Cu [Fm-3m], cleavage through a sheet of Se on Cu sites in the (111) plane, 4.52 Se per nm² or 1 per 4 primitive cells of the plane, neutral cell, cut between atomic planes 2.06 Å apart by RPBE on rescaled r2SCAN geometries (remark: not checked against measurements) → change in work of separation per Se solute atom vs. the undoped crystal, without surface relaxation -1.28 eV, rigid-block cohesive strength estimated at the separation of maximum traction in r2SCAN 11.5 GPa, relative change in cohesive strength vs. the pure crystal (estimated at the r2SCAN peak-stress separation) -33.8 %
aluminum [#225], (111) cleavage through a layer of substitutional Se on Al sites, Se coverage 3.63 atoms nm⁻² or 1 per 4 primitive 1×1 cells, no net cell charge, cleavage through a 2.30 Å interlayer gap by PBEsol on rescaled r2SCAN geometries (remark: not checked against measurements) → change in work of separation per Se solute atom vs. the undoped crystal, without surface relaxation -0.89 eV, rigid-block cohesive strength estimated at the separation of maximum traction in r2SCAN 9.22 GPa, relative change in cohesive strength vs. the pure crystal (estimated at the r2SCAN peak-stress separation) -24.1 %
cobalt [#194], (0001) cleavage through a layer of substitutional Se on Co sites, Se coverage 4.78 atoms nm⁻² or 1 per 4 primitive 1×1 cells, no net cell charge, cleavage through a 1.98 Å interlayer gap by PBEsol (remark: not checked against measurements) → change in work of separation per Se solute atom vs. the undoped crystal, without surface relaxation -1.78 eV, σ_max of the rigid traction–separation curve 27.2 GPa, change in peak cohesive stress (σ_max − σ_max,pure)/σ_max,pure -25.0 %